Simulation summary

grain boundary self-diffusion along the (10-12)[1-210] symmetric tilt boundary in hcp Ti; r2SCAN meta-GGA (remark: this method missed its lab check; the host has moments that may be an artifact); Ti self-interstitial atom formation energy: 1.62 eV